Computed values

With r²SCAN, we obtain for interstitial H in amorphous Ga-Zn oxide (Ga:Zn = 2:1) (168-atom sample no. 4, Fermi level at the conduction band minimum, against ½H2) (remark: a learned potential made the glass; not checked against measurements) a formation energy of the most favorable site in the +1 charge state of -0.78 eV and an energy of formation at the most favourable site (charge -1, only the hydride included at -1) of 0.23 eV.

Calculations on vacant O site in amorphous In–Zn oxide (In:Zn = 5:1) (model 4 (174 atoms/cell), Fermi level at EC, reservoir ½O2) with HSE06 (relaxed in HSE06) (remark: a learned potential made the glass; not checked against measurements) yield a formation energy of the most favorable site in the +2 charge state of 1.12 eV and a formation energy of the most favorable site in the 0 charge state of 2.13 eV.

With HSE06, we obtain for interstitial H in amorphous InGaZnO4 of low density (4.75 g/cm³) (168-atom sample no. 5, Fermi level at the conduction band minimum, against ½H2) (remark: a learned potential made the glass; not checked against measurements) a formation energy of the most favorable site in the +1 charge state of -0.84 eV, an energy of formation at the most favourable site (charge -1, only the hydride included at -1) of 0.04 eV and a lowest formation energy over all sites for a hydroxyl next to two trapped electrons at charge -1 of -0.22 eV.

With HSE06, we obtain for H_i in a-In-Ga-Zn-O (In:Ga:Zn = 1:2:1) (model 6 (171 atoms/cell), Fermi level at EC, reservoir ½H2) (remark: a learned potential made the glass; not checked against measurements) a formation energy of the most favorable site in the +1 charge state of -0.80 eV and an energy of formation at the most favourable site (charge -1, only the hydride included at -1) of 0.72 eV.

With HSE06, we obtain for interstitial hydrogen in amorphous Ga2O3 (model 8 (180 atoms/cell), Fermi level at EC, reservoir ½H2) (remark: a learned potential made the glass; not checked against measurements) a formation energy of the most favorable site in the +1 charge state of 0.00 eV and an energy of formation at the most favourable site (charge -1, only the hydride included at -1) of 0.23 eV.

With HSE06, we obtain for oxygen vacancy in amorphous indium–gallium–zinc oxide (In:Ga:Zn atomic ratio 2:1:2) (model 7 (161 atoms/cell), Fermi level at EC, reservoir ½O2) (remark: a learned potential made the glass; not checked against measurements) a formation energy of the most favorable site in the 0 charge state of 2.12 eV.

Calculations on interstitial H in non-crystalline Ga-Zn oxide of metal ratio Ga:Zn = 1:5 (model 5 (150 atoms/cell), Fermi level at EC, reservoir ½H2) with r²SCAN (remark: a learned potential made the glass; not checked against measurements) yield a formation energy of the most favorable site in the +1 charge state of -1.03 eV and an energy of formation at the most favourable site (charge -1, only the hydride included at -1) of 0.70 eV.

Calculations on interstitial H in amorphous Ga-Zn oxide (Ga:Zn = 1:1) (162-atom sample no. 7, Fermi level at the conduction band minimum, against ½H2) with HISS (remark: a learned potential made the glass; not checked against measurements) yield a formation energy of the most favorable site in the +1 charge state of -0.04 eV, an energy of formation at the most favourable site (charge -1, only the hydride included at -1) of -0.37 eV and a lowest formation energy over all sites for a hydroxyl next to two trapped electrons at charge -1 of 0.07 eV.